Simulation summary

The reaction O-H* + MoO2Cl2 → O-MoO2Cl* + HCl at a full inhibitor layer of ethanol (bound by EtOH + OH* → C2H5O* + H2O; 3.4 per nm²) on amorphous SiO2 with 4.1 OH per nm² (1.45 nm² cell, gas at 10 Pa) was studied in transition-state theory on ωB97M-V//r2SCAN+rVV10 (remark: not checked against measurements; one patch of a glass that a learned potential made; the slab has a lower form; with estimated vibrations), where its log10 of the rate constant from the adsorbed state in s⁻¹ at 400 °C equals 3.0.